According to GGA-PBEsol, MgNbCo2 in Fm-3m has a θD^el of 454.0 K.
At the HSE06 hybrid DFT level, a neutral vacancy on the Hf sublattice in NbHf4N4 in I4/m, No. 87 (36-atom cell, from the pure elements) (remark: doubtful: it includes the strain energy of another functional's geometry) shows a formation energy of 3.44 eV.